Calculated properties

1. BiTeO$_4$ in Cc, #9, neutral Te antisite on the Bi site ($\mathrm{Te_{Bi}}$) (8-fold site), 24-atom supercell, referenced to the pure elements: PBEsol formation enthalpy 2.38 eV
2. Zn$_3$Pd$_2$PtMg$_3$ in P$\bar{6}$2m, #189, neutral Mg vacancy ($\mathrm{V_{Mg}}$), 27-atom supercell, referenced to the pure elements: rMS-RPBEl (remark: doubtful: it includes the strain energy of another functional's geometry) formation enthalpy 1.31 eV
3. In$_4$SnMgSe$_8$ in R3m, #160, neutral Se vacancy ($\mathrm{V_{Se}}$) (next to 3 In and 1 Sn), 28-atom supercell, referenced to the pure elements: SevenNet-0 (machine-learned potential) formation enthalpy 0.88 eV
4. monoclinic MgPbSn2Te4 in P2/m, neutral Te vacancy defect (next to 1 Mg, 2 Pb and 3 Sn), relative to the pure elements, supercell of 32 atoms: PET-MAD-S 1.6 (machine-learned potential) formation enthalpy 2.09 eV
5. Li$_2$K$_2$SeTe in P4mm, #99, neutral Se antisite on the Te site ($\mathrm{Se_{Te}}$), 48-atom supercell, referenced to the pure elements: PET-OMat-S+D3(BJ) (machine-learned potential) formation enthalpy -0.52 eV
6. Al$_4$Y$_3$Ge$_2$ in P31m, #157, neutral Al antisite on the Ge site ($\mathrm{Al_{Ge}}$), 27-atom supercell, referenced to the pure elements: BEEF-vdW (remark: doubtful: it includes the strain energy of another functional's geometry) formation enthalpy 0.66 eV
7. Pt$_3$TeS$_5$, neutral S vacancy ($\mathrm{V_{S}}$) (site 3 of 5) in a sheet, 27-atom supercell, referenced to the pure elements: r2SCAN+D3(BJ)-ATM+SOC (remark: doubtful: it includes the strain energy of another functional's geometry) formation enthalpy 2.22 eV
8. AlMo$_2$N in P6$_3$/mmc, #194, neutral Al antisite on the Mo site ($\mathrm{Al_{Mo}}$), 32-atom supercell, referenced to the pure elements: PBEsol formation enthalpy -0.53 eV
9. InGaNAs in Cm, neutral O interstitial, 32-atom cell, from the pure elements: BEEF-vdW (remark: doubtful: it includes the strain energy of another functional's geometry) formation enthalpy -1.35 eV
10. Ga$_3$In$_4$PAs$_6$ in P1, #1, neutral As antisite on the Ga site ($\mathrm{As_{Ga}}$) (site 2 of 3), 28-atom supercell, referenced to the pure elements: HSE06 (remark: doubtful: it includes the strain energy of another functional's geometry) formation enthalpy 2.45 eV
11. NbTi$_3$Zr$_2$N$_6$ in Pmm2, #25, neutral Ti vacancy ($\mathrm{V_{Ti}}$) (site 1 of 3), 48-atom supercell, referenced to the pure elements: HSE06 (remark: doubtful: it includes the strain energy of another functional's geometry) formation enthalpy 2.13 eV
12. K$_2$RbI$_3$ in P$\bar{3}$m1, #164, neutral I vacancy ($\mathrm{V_{I}}$) (next to 3 K and 3 Rb), 24-atom supercell, referenced to the pure elements: r2SCAN+D3(BJ)-ATM formation enthalpy 4.23 eV
13. Ga$_5$In$_2$P$_6$As in P1, #1, neutral Ga vacancy ($\mathrm{V_{Ga}}$) (site 1 of 5), 42-atom supercell, referenced to the pure elements: PBEsol (remark: doubtful) formation enthalpy 3.98 eV
14. AlSr in Cmcm, #63, neutral interstitial O ($\mathrm{O_{i}}$), 32-atom supercell, Al-rich conditions: r2SCAN formation enthalpy -5.28 eV
15. HfTa2Nb2C5 in R-3m, neutral Hf vacancy, 40-atom cell, from the pure elements: PET-OMat-S (machine-learned potential) formation enthalpy 6.13 eV
16. In$_7$PAs$_4$Sb$_2$ in P1, #1, neutral Sb vacancy ($\mathrm{V_{Sb}}$) (site 2 of 2), 28-atom supercell, referenced to the pure elements: rMS-RPBEl (remark: doubtful: it includes the strain energy of another functional's geometry) formation enthalpy 1.98 eV